crystal & case & functional & remark & result \\
\hline
α-cristobalite SiO2(101) with 2.4 OSiMe3 and 2.4 OH per nm² & etch step (*O)Si(CH3)3 + HF(g) → *OH + SiF(CH3)3(g) (HF breaking the last Si-O back bond), 1.63 nm² cell & HSE06-D3(BJ)//r2SCAN+rVV10 & not checked against measurements & adsorption energy of the reactant in the initial state, negative when bound -0.52 eV; energy of reaction between the separated reactants and the separated products -0.22 eV; ΔE (separated reactants → separated products, best site) -0.32 eV; reaction energy with products still adsorbed, relative to the separated reactants -0.85 eV; desorption energy (E_des) of the gas-phase product 0.63 eV \\
(111)-oriented silicon in which every top surface atom carries one H atom & etch step (*Si)GeF3 + HCl(g) → *SiH + GeClF3(g) (HCl breaking the last Ge-Si back bond), cell area 1.15 nm² & RPBE//r2SCAN+rVV10 & not checked against measurements & energy of adsorption before reaction (negative = favourable) -0.01 eV; net energy change from isolated reactants to isolated products 0.00 eV; relative energy of the adsorbed product state (separated reactants = 0) 0.11 eV; desorption energy of the gas-phase product -0.11 eV \\